Simulation summary

Formula  Space group  Case  Method  Result  measured
Ru3Ga  I4/mmm  -  r2SCAN meta-GGA  density of states within about 0.2 eV of the Fermi energy 1.111 states/eV per atom; average electron speed at the Fermi level 3.697 10⁵ m/s  -
CaH2O2  P-3m1  -  GLLB-SC  electron effective mass m* 0.56 m_e  -
Hf3SeS5  -  sheet  GGA-PBEsol  mean nearest-neighbour (NN) spacing 2.562 Å; geometric thickness (center to center of the outermost atoms) 3.304 Å; unit-cell parameter a 6.080 Å; average distance from S to its 3 nearest neighbors 2.550 Å; average distance from Se to its 3 nearest neighbors 2.685 Å  -
wurtzite CdTe  -  (10$\bar{1}$0) slab, 4.0 Å thick layer  HSE06@PBE  ionization energy 5.8 eV  CdTe (F-43m): ionisation energy = 5.8 eV